Calculated properties

Q: What does rSCAN give for the (11-20) surface of NiAuSn2 (P-3m1) (10.4 Å film) (remark: doubtful: it includes the strain energy of another functional's geometry)?
A: The surface energy γ is 0.96 J m⁻².